{"compound": "decomposition of adsorbed SiF2I2 to adsorbed SiFI2 and adsorbed F on silicon-terminated HfSi(210) (indexed with b < c < a)", "method": "rev-vdW-DF2", "remark": "this method missed its lab check; an adsorbate has partly split; it probably has a faster way to split", "E_a from the adsorbed reactant [eV]": 0.89}
{"compound": "amorphous ZrF4", "system": "reaction ZrI* + F* + SiI4(g) → ZrI2* + SiFI3(g) at a top Zr atom (originally bonded to 6 F), 1.39 nm² cell", "method": "r2SCAN+rVV10", "remark": "not checked against measurements; one site of one small amorphous model", "ΔE_rxn for the ligand-uptake step [eV]": 0.18}
{"compound": "initially clean GaAs(110) after adsorption of 11.8 H atoms per nm²", "system": "1.35 nm² supercell", "method": "r2SCAN+rVV10", "remark": "a rebuilt layer, which a real surface needn't reach; from a provisional projection", "average ICOHP of the intact Ga–As back bonds before surface modification (lifted surface Ga bonded to 2 added H) [eV]": -5.55, "mean ICOHP per surviving Ga–As back bond on the modified surface (lifted surface Ga bonded to 2 of the added H atoms) [eV]": -4.34}
{"compound": "Al7BN8", "space_group": "Cm", "system": "nickel interstitial, ordered alloy", "method": "HSE06", "remark": "a lower state may be missing; this method missed its lab check on levels", "E_ZPL (electron capture, initial charge +1) [eV]": 2.72, "relaxation energy for electron capture in charge state +1 [eV]": 0.91, "average vibrational quantum for electron capture by a centre of charge +1 [meV]": 84, "Huang–Rhys factor S (lower bound, electron capture, q = +1)": 10.8, "classical electron capture barrier for charge state +1 [eV]": 0.91, "emission peak energy for radiative electron capture in charge state +1 [eV]": 1.82}
{"compound": "Hf at the coincidence interface of Cu(111) with Ti-terminated TiN(111)", "system": "most stable interstitial site, one solute atom per 0.66 nm², matched at 4:3 surface cells, rotated by 30°, TiN strained by -2.4% and -2.4%", "method": "r²SCAN", "remark": "not checked against measurements; an idealized interface, with no sites tried inside the TiN", "energy of the segregated solute minus that of the solute on a substitutional site in bulk Cu [eV]": 1.19}
{"compound": "a rearranged form of bare C54-TiSi2(001), after adsorbing 23.0 F per nm²", "system": "1.57 nm² cell", "method": "r2SCAN+rVV10", "remark": "a rebuilt layer, which a real surface needn't reach; from a provisional projection; r2SCAN+rVV10's magnetism here may be an artefact", "initial-state average ICOHP of the back bonds to Si left unbroken, for surface Si that gains 3 added F neighbors [eV]": -5.46, "average back-bond ICOHP to Si after surface modification (unbroken bonds, surface Si with 3 added F) [eV]": -6.46}
{"compound": "amorphous In-Ga-Zn-O (In:Ga:Zn = 3:1:1)", "system": "In atom (neighbours O at 2.05, 2.21 and 2.24 Å; H at 1.85 Å; nearest metal Ga at 3.03 Å; 1.69 Å from the defect) at an O vacancy with one H 2.2 Å away (charge 0; as H on metal; the missing O was bonded to 2 In and 1 Ga; the metals nearest to the vacant site are In at 1.7 Å, Ga at 1.9 Å, In at 2.9 Å, Zn at 3.2 Å and In at 3.4 Å)", "method": "HSE06 on r2SCAN geometries", "remark": "a learned potential made the glass; it may ionize in a larger cell; this form is never the stable one in HSE06", "s-orbital spin population in the atom's PAW sphere [electrons]": 0.046, "n_p↑ − n_p↓ within the atomic PAW sphere [electrons]": 0.042, "net spin of d character in the atom's projector augmented-wave sphere [electrons]": 0.014}
{"compound": "amorphous Si2N2O terminated with 1.7 NH2, 3.4 OH and 3.4 NH groups per nm²", "system": "etch step (*NH)2(*O)Si(OH) + H2O(g) + H2O(g) → (*NH)2Si(OH)2 + *OH + H2O(g) (H2O breaking the Si-O back bond, with a second H2O as the proton's relay), attack on the 1.66 Å bond of the Si with pre-reaction bonds to O (1.62, 1.66 Å) and N (1.70, 1.73 Å), in a cell of 1.18 nm²", "method": "transition-state theory on rev-vdW-DF2//r2SCAN+rVV10", "remark": "r2SCAN+rVV10 missed its lab check on barriers; its edge-sharing tetrahedra may be unusually reactive; one patch of a glass that a learned potential made; one site of one small amorphous model; the surface is metastable, as it has a lower form", "log10 of the forward rate constant (s⁻¹) at 25 °C, starting from the adsorbed reactant": -24.3, "log10 of the forward rate constant (s⁻¹) at 250 °C, starting from the adsorbed reactant": -8.9, "log10 of the forward rate constant (s⁻¹) at 600 °C, starting from the adsorbed reactant": -0.7}